Computed values

Task: estimate the WC result for SrAg$_2$S$_2$ (I4$_1$/amd, tetragonal) (uniaxially strained by +2% along [110]).
Answer: computed band gap 2.0 eV